First-principles data

- reaction Sc(acac)3* → Sc(acac)2* + acac* on Al/Sc-terminated Al3Sc(111) precovered with 3.4 C2H5 per nm², 2.03 nm² cell, acac: acetylacetonate: rev-vdW-DF2 (remark: DFT didn't follow the whole path) r(Sc···O) of the scissile bond in the transition structure 2.65 Å, magnitude of the imaginary frequency at the transition state in the rigid-slab approximation 79 cm^-1, transition-state net Bader charge of the adsorbate -2.36 e, E_ZPE(TS) − E_ZPE(IS) -0.01 eV